Computed values

At the HSE06-D3(BJ)//r2SCAN+rVV10 with a ωB97M-V cluster correction level, the etch step (*O)SiF3 + HF(g) + NH3(g) → *OH + NH3(g) + SiF4(g) (HF breaking the last Si-O back bond, with NH3 as the proton's relay; once the site has reacted with 2 HF) on α-cristobalite SiO2(101) at 4.9 NH2/nm² (1.63 nm² cell) (remark: not checked against measurements; a better way to the gas may need less; the surface is metastable, as it has a lower form) shows a total desorption energy of the two gaseous products of 1.13 eV.

At the HSE06-D3(BJ)//r2SCAN+rVV10 level, the etch step *Ga + *OH + HF(g) + NH3(g) → *Ga-F + H2O(g) + NH3(g) (HF turning OH into H2O, with NH3 as the proton's relay) on hydroxylated β-Ga2O3(010), with 5.8 terminal OH and 5.8 bridging OH per nm² (1.37 nm² cell) (remark: not checked against measurements; a better way to the gas may need less) shows a total desorption energy of the two gaseous products of 2.03 eV.